Calculated properties

With DFT-PBEsol, we obtain for tetragonal LaMn2Si2C [P4/mmm] (in the ferromagnetic phase) a net magnetization of 0.10 μ_B/atom. Calculations on FeCo6Pd [Pmm2] with DFT-PBEsol yield a net magnetization of 1.59 μ_B/atom. With DFT-PBEsol, we obtain for MnNiTe [R3m] (on the lattice of MnPdTe) a net magnetization of 0.00 μ_B/atom. Calculations on MnB4 [Pnnm] (+2.25% uniaxial strain along [100], other dimensions held) with r²SCAN+rVV10 yield a net magnetization of 0.13 μ_B/atom. Calculations on Sc2Ni9Ga [P4/mmm] with DFT (LDA) yield a net magnetization of 0.10 μ_B/atom. Calculations on monoclinic vanadium tin sulfide (VSn2S6) [C2/m] with MS-PBEl yield a net magnetization of 0.11 μ_B/atom. With mBEEF, we obtain for Nb3VAs4Te4 [C2] a net magnetization of 0.18 μ_B/atom. With DFT-HSE06, we obtain for trigonal Ba3MnSb2O6 [P-3m1] (at p = 3 GPa) a net magnetization of 0.36 μ_B/atom. With HISS, we obtain for tetragonal Mn-Fe-Cd compound MnFe2Cd [P4/mmm] a net magnetization of 2.56 μ_B/atom. With DFT-HSE06, we obtain for cubic In-Fe-Ir compound InFeIr2 [Fm-3m] a net magnetization of 1.24 μ_B/atom. Calculations on Ni2PtMn [Pmmm] with DFT-r2SCAN (remark: doubtful) yield a net magnetization of 0.00 μ_B/atom. Calculations on Ca2ScRuO6 [C2/m] with v2-sregTM yield a net magnetization of 0.30 μ_B/atom. With DFT-PBEsol, we obtain for MnCu2Zn [P4/mmm] (-0.5% biaxial strain in the (001) plane) a net magnetization of 0.00 μ_B/atom. With DFT-PBEsol, we obtain for NiCo5Al4 [P4/mmm] (at 5 GPa) a net magnetization of 0.22 μ_B/atom. Calculations on RaSrCaFeSe6 [F-43m] with r²SCAN+rVV10 yield a net magnetization of 0.35 μ_B/atom. Calculations on orthorhombic Rh-Ni compound Rh2Ni3 [Immm] ((001)-plane biaxial strain: +0.75%) with DFT-PBEsol (remark: doubtful) yield a net magnetization of 0.08 μ_B/atom. Calculations on orthorhombic Cr-Fe-Pd compound Cr6FePd5 [Immm] with DFT-r2SCAN yield a net magnetization of 1.51 μ_B/atom. Calculations on cubic cerium gallium oxide (CeGaO3) [Pm-3m] with DFT-r2SCAN yield a net magnetization of 0.20 μ_B/atom. Calculations on rhombohedral BaNiSe2O8 [R-3] with PBE0 yield a net magnetization of 0.17 μ_B/atom. Calculations on Cs2KTiF6 [Fm-3m] (-2.25% biaxial strain in the (111) plane) with MS-PBEl yield a net magnetization of 0.10 μ_B/atom. Calculations on orthorhombic Cr-Ni-Ag-Au compound Cr2Ni2AgAu3 [Fmmm] (lattice parameters set to Cr2Pd2AgAu3 values) with rVV10 yield a net magnetization of 1.04 μ_B/atom. Calculations on tetragonal Fe-Pt-Ni compound FePt3Ni12 [P4/mmm] with v2-sregTM yield a net magnetization of 0.77 μ_B/atom. Calculations on LaMoO4 [C2/c] with vdW-DF2 yield a net magnetization of 0.17 μ_B/atom. With rSCAN, we obtain for tetragonal Mn-Cu-Cd compound MnCu4Cd5 [P4/mmm] a net magnetization of 0.40 μ_B/atom.